Simulation summary

Calculations on a surface Pt atom (bonded to 9 Pt, and to N of the adsorbate; 1.1 Å below the adsorbate-free surface's top heavy atom) beside reacted pyridine (split into C5H4N (on O and Pt) and H (on Pt)) on Pt(111) surface with a 1/4 ML (2×2) oxygen overlayer in fcc hollow sites (coverage = 0.94/nm2) with r²SCAN ΔSCF on r²SCAN+rVV10 geometries (remark: its lab check passed, but had no case like this; other products may be lower) yield a core-level Pt 4f7/2 binding energy (from the Fermi level, calibrated to one measured line) of 71.32 eV, a core-level Pt 4f7/2 binding-energy shift (relative to the substrate's own line) of 0.26 eV, an initial-state part of the Pt 4f7/2 shift (relative to the substrate's own line) of 0.11 eV and a final-state (screening) part of the Pt 4f7/2 shift (relative to the substrate's own line) of 0.15 eV.